{"formula": "Ba2PrNbO6", "sg": "R-3", "xc": "r2SCAN", "remark": "4f moments left out", "total magnetic moment per atom [μB/atom]": 0.0}